crystal & symmetry & system & theory & remark & result \\
\hline
Si$_{0.5}$Ge$_{0.5}$(100)-(2×1), with one H on each dimer atom, after replacing 4.9 H per nm² by F & - & 1.23 nm² surface cell & r²SCAN+rVV10 & a rebuilt layer, which a real surface needn't reach; one random arrangement of the alloy & q_F from Bader charge analysis, averaged over added F with 1 Si in the first coordination shell -0.87 e; average F-Si distance for added F with 1 bonded Si neighbors 1.591 Å \\
amorphous Ga-Zn oxide (Ga:Zn = 1:1) & - & Ga atom (with a share of the trapped electrons; neighbours O at 1.82, 1.87 and 1.99 Å; nearest metal Zn at 2.62 Å; 1.5 Å from the defect) at an O vacancy holding one H (charge -1; as H on metal; the missing O was bonded to 1 Ga and 3 Zn; nearest metals Ga at 1.5 Å, Zn at 1.7 Å, Zn at 1.8 Å, Zn at 2.0 Å and Ga at 3.3 Å) & r²SCAN ΔSCF & not checked against measurements; a learned potential made the glass; metals trap two of the electrons, and in HSE06 such forms are almost never as stable as charge +1; without the cell's charged background, about 0.2 eV higher per unit of positive charge & Ga 2p core-level binding energy shift relative to the Ga average in the defect-free film -0.54 eV \\
the gas-phase dissociative ionization e⁻ + MeOH → CH3⁺ + OH + 2 e⁻ & - & parent molecule: methanol & r²SCAN-D4//ωB97X-D3(BJ) & - & E$_{th}$ (thermochemical, 0 K) 13.76 eV \\
gas-phase dissociative ionization e⁻ + TiCpH2 → TiCpH + H⁺ + 2 e⁻ & - & - & r²SCAN-D4//ωB97X-D3(BJ) & not checked against measurements & E$_{th}$ (thermochemical, 0 K) 16.05 eV \\
Hf$_{0.5}$Zr$_{0.5}$O$_{2}$ (polar orthorhombic, Pca2_1) co-doped with La on 6.25% and Al on 6.25% of cation sites, with charge-compensating vacancies on 3.12% of the O sublattice & - & zero pressure, single Hf$_{14}$Zr$_{14}$La$_{2}$Al$_{2}$O$_{62}$ SQS realization, uniform (no nucleation or domain walls) switching through the tetragonal phase & HSE06 on r²SCAN+rVV10 geometries & not checked against measurements; the polar phase is strongly distorted; the tetragonal structure is distorted; the reversed state isn't stable & barrier to reach the tetragonal phase 8.5 meV per formula unit \\
α-germanium & - & B$_{\mathrm{i}}$ defect & r2SCAN & the spin is unsure; a lower state may be missing & no. of unpaired e⁻ (charge 0) 1; no. of unpaired e⁻ (charge -1) 0.0; on-site magnetic moment of B in the 0 charge state, integrated over the PAW sphere 0.22 μB \\
adsorbed Al(C$_{2}$H$_{5}$)$_{3}$ on Al-terminated RuAl(100) & - & - & optB88-vdW//rev-vdW-DF2 & the same calculation in rev-vdW-DF2 missed its lab check & adsorption energy ΔE$_{ads}$ (exothermic negative) -1.69 eV; energy of formation from Al(s), CH$_{4}$(g) and H$_{2}$(g) 2.51 eV \\
bare Mo(110) & - & S atom (bonded to H and C, and to 2 Mo of the surface) of intact adsorbed PhSH, coverage 0.89 per nm² & r²SCAN+rVV10 & at best metastable, as a reacted form is lower & S–H bond length 1.38 Å; S–C bond length 1.78 Å; smallest r(S–Mo) to a substrate atom 2.43 Å; maximum S–Mo bond distance to the substrate 2.52 Å; height z (z = 0 at the top heavy atom of the adsorbate-free surface) 2.0 Å \\
cubic indium oxide & - & P$_{\mathrm{O}}$ defect, q = +5, off-site relaxation to a geometry resembling P_i + neighboring vacancy & HSE06 & rough, as an atom is too loosely held to be harmonic & on-site force constant of P along the softest direction 39.2 eV/Å²; intermediate principal value of the onsite force-constant tensor Φ$_{ii}$ of the phosphorus atom 42.1 eV/Å²; on-site force constant of P along the stiffest direction 44.2 eV/Å² \\
InP (indium phosphide) & F$\bar{4}$3m & three-layer twin on (111), two interfaces together, periodic repeat of 51 Å & r2SCAN & not checked against measurements; a shift away from the gap comes only from the repetition & calculated band-gap shrinkage -0.005 eV; ΔE$_{v}$ relative to the perfect crystal 0.008 eV; CBM shift relative to the perfect crystal 0.013 eV \\
amorphous Si$_{3}$N$_{4}$ with surface densities of 4.3 NH$_{2}$ and 4.3 NH per nm² & - & reaction N-H* + MoCl5 → N-MoCl4* + HCl at a full inhibitor layer of pivalic acid (bound by tBuCOOH + NH2* → C5H9O2* + NH3; 3.4 per nm²), lateral cell area 1.16 nm², under 10 Pa of gas & transition-state theory on optB88-vdW//r²SCAN+rVV10 & not checked against measurements; from a constrained structure, not a true saddle; its edge-sharing tetrahedra may be unusually reactive; one patch of a glass that a learned potential made; the slab has a lower form; with estimated vibrations & log10 of the rate constant from the adsorbed state in s⁻¹ at 400 °C -32.1 \\
cyclo[CH(CH$_{2}$CH$_{3}$)CH$_{2}$CH$_{2}$CH$_{2}$CH$_{2}$]* + * → cyclo[C(CH$_{2}$CH$_{3}$)CH$_{2}$CH$_{2}$CH$_{2}$CH$_{2}$]* + H* over Co(0001) & - & - & harmonic transition-state theory on r²SCAN+rVV10//rev-vdW-DF2 & the same calculation in rev-vdW-DF2 missed its lab check on barriers & 200 °C forward rate constant, log10(k/s⁻¹) 1.2; 300 °C forward rate constant, log10(k/s⁻¹) 3.1; 400 °C forward rate constant, log10(k/s⁻¹) 4.4; log10 of the site-normalized backward rate constant in s⁻¹ at unit coverages, 300 °C 8.1; log10 γ at 300 °C, γ = reaction probability per gas-surface collision -6.2 \\